Computed values

monoclinic CLa₂Mn₂Si₂ [C2/m] was studied in DFT-PBE, where its net magnetic moment μ equals 0.00 μB/atom.
Within DFT (r2SCAN), cubic Ni₂Sc₃Si [Fd3̄m] is found to have a net magnetic moment μ of 0.08 μB/atom.